With r2SCAN meta-GGA, we obtain for La2GaN3 in Cmc21, No. 36 a calculated band gap of 1.39 eV.

With DD-r2SCANH with spin-orbit coupling, we obtain for Ga3Mo4Se10S in P321, No. 150 a calculated band gap of 1.71 eV.

With G0W0 with spin-orbit coupling, we obtain for Ga2Al4O9 in P-3c1 a calculated band gap of 7.83 eV.

Calculations on W2Be2C3 in P63/mmc, No. 194 with r2SCAN meta-GGA yield a calculated band gap of 0.00 eV.

Calculations on Fe3O5 in Ima2, No. 46 with r2SCAN meta-GGA yield a calculated band gap of 0.00 eV.

With r2SCAN meta-GGA, we obtain for Zr3O in R-3c a calculated band gap of 0.00 eV.

With r2SCANh, we obtain for Ag7HgZrNb7O24 in R3, No. 146 a calculated band gap of 3.09 eV.

Calculations on Ca3Ga2Si3O12 garnet with DD-r2SCANH with spin-orbit coupling yield a calculated band gap of 8.21 eV.

With HSE06 hybrid DFT, we obtain for Sc2TeO6 in P42/mnm a calculated band gap of 4.35 eV.

With r2SCAN+rVV10, we obtain for Cs2NaCdBiTe in Pmc21 a calculated band gap of 0.81 eV.

Calculations on GaN5 in Cm, No. 8 with HSE06 hybrid DFT yield a calculated band gap of 4.64 eV.

Calculations on BeAl2S4 in Fd-3m with HSE06 hybrid DFT yield a calculated band gap of 3.17 eV.

With HSE06 hybrid DFT, we obtain for Ba2Te7O16 in P1, No. 1 a calculated band gap of 4.07 eV.

Calculations on CSe2 (carbon diselenide) in Cmce, No. 64 with HSE06 hybrid DFT yield a calculated band gap of 2.49 eV.

Calculations on NiAs-type beryllium monosulfide with HSE06 hybrid DFT yield a calculated band gap of 2.25 eV. Experimentally, BeS (F-43m) has a band gap of 5.5 eV.

With HSE06 hybrid DFT, we obtain for Mg2FeH6 (dimagnesium iron hexahydride) in Fm-3m, No. 225 a calculated band gap of 4.25 eV.

Calculations on La6MoO12 in R-3, No. 148 with HSE06 hybrid DFT yield a calculated band gap of 3.92 eV.

Calculations on Pt2GeP2S in Pm with HSE06 hybrid DFT yield a calculated band gap of 0.40 eV.

Calculations on KFeF3 in Pm-3m with r2SCAN meta-GGA yield a calculated band gap of 1.27 eV.

With r2SCAN meta-GGA, we obtain for Cu5AgBe4 in P4mm a calculated band gap of 0.00 eV.

Calculations on ReOs6Ir in Pmm2, No. 25 with HSE06 hybrid DFT yield a calculated band gap of 0.00 eV.

Calculations on FeCoSi2 in P21/m with r2SCAN meta-GGA yield a calculated band gap of 0.00 eV.

With DD-r2SCANH, we obtain for CaMgS2 in R-3m, No. 166 a calculated band gap of 4.52 eV.

With HSE06 hybrid DFT, we obtain for Tl2S5 in P212121 a calculated band gap of 2.40 eV. Measurements on Tl2S5 (phase not stated) find a band gap of 1.5 eV.